First-principles data

Crystal & Symmetry & Functional & Theoretical minimum direct band gap [eV] \\
\hline
Na2MgC2O6 & R-3m & evGW0@PBEsol & 7.397 \\